Calculated properties

Calculations on a metal with a share of the trapped electrons at an O vacancy holding one H (charge -1; with two electrons trapped on metals) in amorphous InGaZnO4 (cooled at 3 K/ps) with HSE06 ΔSCF on r²SCAN geometries (remark: not checked against measurements; a learned potential made the glass; most sites may ionize in a larger cell; most sites are probably less stable than at charge +1) yield a Zn 2p XPS BE shift variability between sites where the probed atom is Zn (1 SD, n = 9) of 0.19 eV.

Calculations on the nearest metal to an H on metal at an O vacancy holding one H (charge -1; with two electrons trapped on metals) in In-Ga-Zn oxide (amorphous, 1:2:1 metal atomic ratio) with r²SCAN ΔSCF (remark: not checked against measurements; a learned potential made the glass; some sites may ionize in a larger cell; some sites include a lasting rearrangement of the glass; most sites are probably less stable than at charge +1) yield a Zn 2p XPS BE shift variability between sites where the probed atom is Zn (1 SD, n = 9) of 0.25 eV.